DFT results

When triclinic magnesium pyroborate is calculated with PBE, the formation energy from the elements is -2.62 eV per atom.

We ran r2SCAN on NaAu2TaSe4 (sodium gold tantalum selenide) [No. 111] and found that its net magnetic moment μ is 0.00 μB per atom.

We ran r2SCAN on the Pd-Pb compound Pd3Pb [No. 221] and found that its net magnetic moment μ is 0.00 μB per atom.

When TlAs (thallium arsenide) [No. 12] is calculated with r2SCAN+rVV10, the formation energy from the elements is 0.00 eV per atom.

We ran a learned potential, on a structure that the potential relaxed and DFT didn't on CaBeVN3 (calcium beryllium vanadium nitride) [No. 9] and found that its MLIP-relaxed volume (no DFT relaxation) is 11.35 Å³ per atom, its energy of formation ΔEf from a machine-learned interatomic potential at the geometry optimized with that potential rather than DFT is -1.042 eV per atom and its energy relative to competing phases from a machine-learning potential, on a geometry optimized with the potential but not with DFT is 106 meV per atom.

When KCuZrSe3 (potassium copper zirconium selenide) [No. 63] is calculated with r2SCAN, the D_calc is 4.90 g/cm^3 and the E_coh per atom is 4.33 eV per atom.

When Ge2As4Te3 [No. 164] is calculated with r2SCAN+D4, the atomic volume is 26.3 Å³ per atom.

We ran r2SCAN on Sc2Zr3Sb3 [P63/mcm] and found that its D_calc is 6.77 g/cm^3, its energy relative to competing phases is 66 meV per atom, its E_coh per atom is 4.89 eV per atom and its Fermi-level density of states is 0.82 per eV per atom.

We ran r2SCAN on TlPaF6 (thallium protactinium fluoride) [No. 166] and found that its net magnetic moment μ is 0.00 μB per atom.

When TlLuO2 [R-3m] is calculated with HSE06, the calculated smallest direct band-gap energy Eg,dir is 2.19 eV.

We ran r2SCAN on UTa2N2 (uranium tantalum nitride) [No. 166] and found that its atomic volume is 13.8 Å³ per atom.

When L12 niobium trialuminide is calculated with r2SCAN, the formation energy from the elements is -0.32 eV per atom. Measurements on NbAl3 (I4/mmm) find a formation enthalpy of -28.4 kcal/mol (298 K).

We ran HSE06 on SrNiO3 (strontium nickelate) [No. 62] and found that its calculated bandgap is 3.26 eV.

When inverse spinel NiFe2O4 [Imma] is calculated with PBE+U, the net magnetic moment μ is 0.29 μB per atom. As measured, NiFe2O4 (spinel, Fd-3m) has a saturation moment per atom of 0.329 μB (low temperature).

When Y12Co6Pb [Im-3] is calculated with r2SCAN, the largest site-resolved magnetic moment is 0.96 Bohr magnetons, the Js is 0.01 T, the magnitude of the spin polarisation of the Fermi-level density of states is 3 % and the FM stabilisation energy against the most favourable competing order is 23 meV per magnetic atom.

When Sr2CrO4 (strontium chromium oxide) [No. 139] (double counting: following, kelvin: 600) is calculated with PBEsol+DMFT at 600 K, paramagnetic, the DMFT band gap in the paramagnetic phase is 0.0 eV, the mass renormalisation factor within DMFT is 4.8, the DMFT-calculated electronic heat capacity coefficient per f.u. is 148.4 mJ/(mol K²), the max. long-lived local moment mz (DMFT, PM phase) is 1.9 Bohr magnetons and the highest DMFT-calculated instantaneous local moment along the quantization axis is 2.31 Bohr magnetons.

We ran HSE06 on V4HO5 [C2] and found that its calculated bandgap is 1.32 eV.

We ran r2SCAN+rVV10 on CsAuCl2 (cesium gold chloride) [No. 140] and found that its D_calc is 5.13 g/cm^3, its energy relative to competing phases is 53 meV per atom and its E_coh per atom is 3.16 eV per atom.

We ran HSE06 on 4H diamond (C) [P63/mmc] and found that its calculated smallest direct band-gap energy Eg,dir is 6.70 eV. As measured, C (diamond, Fd-3m) has a smallest direct gap of 7.4 eV (300 K).

We ran r2SCAN on Cu2MnO4 [P21212] and found that its atomic volume is 9.8 Å³ per atom.

We ran PBEsol on Li2Cr3Ni9P7 (lithium chromium nickel phosphide) [No. 174] and found that its atomic volume is 11.5 Å³ per atom.

When Na6BiH2Br [No. 225] is calculated with r2SCAN+rVV10, the D_calc is 3.41 g/cm^3 and the E_coh per atom is 2.20 eV per atom.

We ran HSE06 on RbCu2P [R-3m] and found that its calculated bandgap is 2.37 eV.

We ran r2SCAN+U on KTlCoWO6 [No. 44] and found that its formation energy from the elements is -1.58 eV per atom.